First-principles data

| Compound | Symmetry | Case | Theory | Remark | Result | experiment |
|---|---|---|---|---|---|---|
| TiSeTe | - | two-dimensional structure | HSE | doubtful | ionization energy 5.6 eV | - |
| GePbCSn | P3m1 | - | r²SCAN | - | formation energy 0.8 eV per atom | - |
| zinc-blende InP | F-43m | - | RPBE | - | hole mass (harmonic mean over directions) 0.125 m_e | hole mass 0.56 m_e (300 K) |
| HfGeO4 | I-4m2 | - | WC | - | formation energy -2.5 eV per atom | - |